Computed values

Compound & Symmetry & Case & Theory & Remark & Result & lab value \\
\hline
GaPt3 & - & (101)-oriented slab, t ≈ 9 Å, outermost Pt atoms replaced with Pd & DFT-PBEsol & - & work function φ 4.98 eV & - \\
GeSi & P1 & neutral Si-site vacancy (VSi) (site 1 of 7), in the germanium-rich limit, using a cell of 28 atoms & DFT-PBEsol & doubtful: a label or description may not fit the structure that was computed & defect formation enthalpy ΔHf 2.63 eV & - \\
AgCo & P3m1 & - & HSE12 & - & calculated bandgap 0.00 eV & - \\
P6Sc5Zr & C2/m & - & BEEF-vdW & - & mean density of states in a window of roughly ±0.4 eV centred on EF 0.203 states/eV per atom & - \\
LaPd2Sc & P4/mmm & neutral La on the Pd site (LaPd), 32 atoms per supercell & optPBE-vdW & - & mean density of states in a window of roughly ±0.4 eV centred on EF 0.908 states/eV per atom & - \\
Cd4SeTe4Zn & I-4m2 & - & DFT-r2SCAN & - & harmonic average of the effective mass of holes over crystal directions 0.221 m_0 & - \\
Au5SbSi & P4/mmm & neutral Au on the Si site (AuSi), 28 atoms per supercell & DFT-r2SCAN & - & average outward displacement of the defect's nearest neighbors 0.147 Å; greatest distance moved by any host atom 0.184 Å & - \\
Al6N4PSb & Cm & neutral N vacancy (site 3 of 4), 24-atom cell, from the pure elements & DFT-HSE06 & doubtful: it includes the strain energy of another functional's geometry & defect formation enthalpy ΔHf 2.57 eV & - \\
CoGa2 & Fddd & - & DFT-HSE06 & - & mean density of states in a window of roughly ±0.4 eV centred on EF 0.346 states/eV per atom & - \\
CoCu2Pt & P4mm & (110)-oriented surface, film thickness 5.6 Å & DFT-HSE06 & - & mean density of states in a window of roughly ±0.2 eV centred on EF 0.319 states/eV per atom; spin polarization near the Fermi level -18.79 %; largest local spin magnetic moment μ_spin 2.332 μ_B & - \\
Al4Mn & I4/m & (110)-oriented surface, film thickness 13.2 Å & WC & - & mean density of states in a window of roughly ±0.2 eV centred on EF 0.495 states/eV per atom; spin polarization near the Fermi level -1.25 %; largest local spin magnetic moment μ_spin 2.014 μ_B & - \\
Pd4W & - & (001)-oriented slab, t ≈ 8 Å, outermost Pd atoms replaced with Ni & rev-vdW-DF2 & - & mean density of states in a window of roughly ±0.2 eV centred on EF 1.020 states/eV per atom & - \\
AuPt & P4/nmm & neutral Au on the Pt site (AuPt), 36 atoms per supercell & DFT-r2SCAN & - & mean density of states in a window of roughly ±0.4 eV centred on EF 0.743 states/eV per atom & - \\
Cs2Hg3Se4 & C2/m & neutral Se on the Hg site (SeHg) (next to 2 Se), 36 atoms per supercell & GW (G0W0@PBE) & - & calculated maximum gap around the Fermi energy 1.862 eV; calculated electronic gap between occupied and empty levels 1.862 eV & undoped Cs2Hg3Se4 (Ibam): band gap = 2.6 eV \\
GeO6V2 & C2/m & (100)-oriented surface, film thickness 6.9 Å & DFT-r2SCAN & - & mean density of states in a window of roughly ±0.2 eV centred on EF 0.135 states/eV per atom; spin polarization near the Fermi level 100 %; largest local spin magnetic moment μ_spin 0.892 μ_B & - \\
Cr2PdTe4 & I4_1/amd & Pb replacing Cr (PbCr), substitution level 1/8 & rev-vdW-DF2 & - & mean density of states in a window of roughly ±0.4 eV centred on EF 0.514 states/eV per atom; spin polarization near the Fermi level 18.33 %; total magnetization of the cell 16.95 μ_B; largest local spin magnetic moment μ_spin 2.839 μ_B & - \\
AlCoRuTa & F-43m & Fe replacing Co (FeCo), substitution level 1/8 & PBEsol+DMFT & - & maximum PM-phase persistent d-shell moment 0.745 μ_B; max. d-shell μ_inst 1.698 μ_B & - \\
AlScTiZr & P4/nmm & - & r2SCAN+SOC & - & formation energy from the elements -0.25 eV per atom & - \\
ScTlGeCl6 & P312 & (11-20) surface, 6.7 Å film & DFT (LDA) & - & IP 7.06 eV & - \\
S2Y & P2_1/c & (001)-oriented surface, film thickness 15.4 Å & DFT-PBEsol & - & average distance from each atom to its closest neighbor 2.486 Å; film thickness t from the outermost nuclear positions 13.96 Å; shortest interatomic contact 2.160 Å & - \\
AsCs2Ga2OP & Cm & - & DFT-r2SCAN & - & ΘD (elastic) 236.0 K & - \\
Au3Cu2Sn & P1 & - & DFT-r2SCAN & - & formation energy from the elements 0.00 eV per atom & - \\
CaRuSn & P4/nmm & (100) surface, 13.5 Å film & TASK & - & work function φ 3.15 eV & - \\
full-Heusler Co2MnSn & - & Cr replacing Mn (CrMn), substitution level 1/8 & DFT-PBEsol & - & mean density of states in a window of roughly ±0.4 eV centred on EF 0.487 states/eV per atom; spin polarization near the Fermi level 55.06 %; total magnetization of the cell 39.09 μ_B; largest local spin magnetic moment μ_spin 3.157 μ_B & - \\
La2Mg & Cmcm & - & DFT-r2SCAN & - & calculated bandgap 0.00 eV & - \\
La8P4S3 & C2/m & - & r2SCAN+D4 & - & calculated bandgap 0.00 eV & - \\
Ca4Mg3 & R-3 & (10-10)-oriented surface, film thickness 8.6 Å & DFT-HSE06 & doubtful: it includes the strain energy of another functional's geometry & surface formation energy 0.58 J/m² & - \\
In3Ti4 & - & (0001)-oriented slab, ~12 Å thick ({0001} of the parent hexagonal lattice), outermost In replaced by Ga & DFT-PBEsol & - & total magnetic moment per atom 0.18 μB/atom & - \\
PdHg & P213 & - & r2SCAN+SOC & - & mean density of states in a window of roughly ±0.2 eV centred on EF 0.385 states/eV per atom & - \\
AgBa2 & P-3m1 & (10-10)-oriented surface, film thickness 8.2 Å & r2SCAN+SOC & - & work function φ 2.26 eV & - \\
CdMg2Te4Zn & R3m & - & MACE-MPA-0 (machine-learned potential) & - & volume per atom 33.8 Å³/atom & - \\
MgSnZr & - & (001)-oriented slab, ~8 Å thick, indexed on the ordered crystal's axes, outermost Sn replaced by Ge & DFT-PBEsol & - & average distance from each atom to its closest neighbor 2.898 Å; vertical height h between the lowest and highest atoms 5.016 Å; distance from a substituent to the closest unsubstituted atom of the slab 2.899 Å & - \\